Within r²SCAN+rVV10 with HSE06 band edges, Fm-3m NdSe(100) on F-43m GaSb(110) (remark: this method failed a lab check: a barrier's change between two metals on one substrate; 4f levels left out) is found to have an n-type barrier height of 0.781 eV and a p-type barrier height of -0.166 eV. Within r²SCAN+rVV10 with HSE06 band edges, hexagonal hafnium(10-10) on cubic carbon(111), fit 2 (remark: this method failed a lab check: a barrier's change between two metals on one substrate) is found to have an n-type barrier height of 4.19 eV and a p-type barrier height of 1.12 eV. Within r²SCAN+rVV10 with HSE06 band edges, monolayer MoS2 on ZrSiS (remark: this method failed a lab check: a barrier's change between two contacts, against spectra) is found to have an n-type barrier height of 0.725 eV and a p-type barrier height of 1.35 eV. Within r²SCAN+rVV10 with HSE06 band edges, Fm-3m TiC(100) on Fm-3m KCl(100) (remark: this method failed a lab check: a barrier's change between two metals on one substrate) is found to have an n-type barrier height of 2.88 eV and a p-type barrier height of 3.72 eV. TiSi2 on GaP(110) was studied in r²SCAN with HSE06 band edges (remark: this method failed a lab check: a barrier's change between two contacts on one III–V crystal; this method failed a lab check: a barrier's change between two nitrides or other such compounds on Si or Ge), where its n-type barrier height equals 1.03 eV and its p-type barrier height equals 1.20 eV. Within r²SCAN+rVV10 with HSE06 band edges, V(110) on Mg2SiO4(100) (olivine structure) is found to have an n-type barrier height of 2.36 eV. Within r²SCAN+rVV10 with HSE06 band edges, fcc gold(110) on antifluorite potassium telluride (110), fit 2 (remark: this method failed a lab check: a barrier's change between two metals on one substrate) is found to have an n-type barrier height of 1.24 eV and a p-type barrier height of 1.54 eV. Pmmn Cu3Al(021) on P-3m1 MgI2(0001) was studied in r²SCAN+rVV10 with HSE06 band edges (remark: this method failed a lab check: a barrier's change between two metals on one substrate), where its n-type barrier height equals 1.67 eV and its p-type barrier height equals 2.47 eV.